Calculated properties

Q: What does ωB97M-V//ωB97X-D3(BJ) give for the gas-phase dissociation LaCl2(SH)⁻ → LaCl(SH) + Cl⁻ (remark: not checked against measurements)?
A: The fragmentation energy at 0 K is 3.15 eV.

Task: estimate the ωB97M-V//ωB97X-D3(BJ) result for the gas-phase dissociation Ta(NtBu)(NMe2)⁻ → Ta(NMe2)⁻ + NtBu (remark: not checked against measurements).
Answer: fragmentation energy at 0 K 6.28 eV

Task: estimate the ωB97M-V//ωB97X-D3(BJ) result for the gas-phase dissociation MoCl4(OMe)⁻ → MoCl3(OMe)⁻ + Cl (remark: not checked against measurements; far from the other functionals).
Answer: fragmentation energy at 0 K 3.56 eV

Q: What does ωB97M-V//ωB97X-D3(BJ) give for the gas-phase dissociation BFCl2⁻ → BFCl + Cl⁻ (remark: not checked against measurements)?
A: The fragmentation energy at 0 K is 1.75 eV.

Task: estimate the ωB97M-V//ωB97X-D3(BJ) result for the gas-phase dissociation Ta(NMe2)⁻ → Ta⁻ + NMe2 (remark: not checked against measurements; an atom's spin-orbit lowering may be too small).
Answer: fragmentation energy at 0 K 3.78 eV

Task: estimate the ωB97M-V//ωB97X-D3(BJ) result for OH neutral loss (TeO(OH)₂⁻ → TeO(OH)⁻, gas phase) (remark: not checked against measurements).
Answer: fragmentation energy at 0 K 2.64 eV

Task: estimate the ωB97M-V//ωB97X-D3(BJ) result for the gas-phase dissociation Si(NEtMe)(OMe)2⁺ → Si(NEtMe)(OMe) + OCH3⁺ (rearranged) (remark: not checked against measurements).
Answer: fragmentation energy at 0 K 4.31 eV

Task: estimate the ωB97M-V//ωB97X-D3(BJ) result for the gas-phase dissociation TiCpCl3⁻ → TiCl3⁻ + Cp (remark: not checked against measurements).
Answer: fragmentation energy at 0 K 3.18 eV

Q: What does ωB97M-V//ωB97X-D3(BJ) give for the gas-phase dissociation SnEtCl2⁺ → SnCl2⁺ + C2H5 (remark: not checked against measurements)?
A: The fragmentation energy at 0 K is 3.14 eV.

Task: estimate the ωB97M-V//ωB97X-D3(BJ) result for the gas-phase reaction S(O)H₂⁻ (weakly bound complex) → S(O)H + H⁻ (remark: not checked against measurements).
Answer: fragmentation energy at 0 K 2.42 eV

Q: What does ωB97M-V//ωB97X-D3(BJ) give for the gas-phase unimolecular decomposition of the RhO(OH) cation to Rh(OH) + O⁺ (remark: not checked against measurements)?
A: The fragmentation energy at 0 K is 8.23 eV.

Q: What does ωB97M-V//ωB97X-D3(BJ) give for the LaFCl⁺ + Cl dissociation pathway of isolated LaFCl₂⁺ (remark: not checked against measurements)?
A: The fragmentation energy at 0 K is 1.14 eV.

Q: What does ωB97M-V//ωB97X-D3(BJ) give for the gas-phase dissociation HfH⁺ → Hf⁺ + H (remark: not checked against measurements; includes a large, rough spin-orbit shift; spin-contaminated; an atom's spin-orbit lowering may be too small)?
A: The fragmentation energy at 0 K is 2.44 eV.

Q: What does ωB97M-V//ωB97X-D3(BJ) give for the gas-phase dissociation Si(nPr)(OMe)3⁺ → Si(OMe)3⁺ + nPr (remark: not checked against measurements)?
A: The fragmentation energy at 0 K is 1.10 eV.

Task: estimate the ωB97M-V//ωB97X-D3(BJ) result for H-atom loss from the weakly bound gas-phase complex CH₂FI⁻ to give CHFI⁻ (remark: not checked against measurements).
Answer: fragmentation energy at 0 K 3.60 eV

Task: estimate the ωB97M-V//ωB97X-D3(BJ) result for the gas-phase dissociation InMe2(NC4H8)⁻ → InMe(NC4H8) + CH3⁻ (ligand: pyrrolidino) (remark: not checked against measurements).
Answer: fragmentation energy at 0 K 3.06 eV